r²SCAN gives Ge interstitial migration in cubic Sc₂O₃ [Ia3̄, no. 206] (path: the lowest for long-range travel, charge +4) (remark: not checked against measurements) a migration barrier of 1.78 eV, a migration volume (positive if pressure raises the barrier) of 5.9 Å³, a slope of the migration barrier with tensile biaxial strain in the (001) plane (minimum over orientations) of -267 meV/%, a slope of the migration barrier with tensile biaxial strain in the (001) plane (maximum over orientations) of 51 meV/%, a slope of the migration barrier with tensile strain under uniaxial stress along [110] (minimum over orientations) of -187 meV/% and a slope of the migration barrier with tensile strain under uniaxial stress along [110] (maximum over orientations) of 99 meV/%. RPBE gives diffusion of the interstitial F along the (211) twin boundary in θ-CuAl2 (remark: not checked against measurements) a migration barrier (along [01-1]) of 1.28 eV, a migration barrier (in the plane, perpendicular to [01-1]) of 1.28 eV, a migration barrier in the easiest direction minus the bulk's of 1.01 eV and a migration barrier in the easiest direction minus the bulk's, plus the segregation energy of 0.63 eV.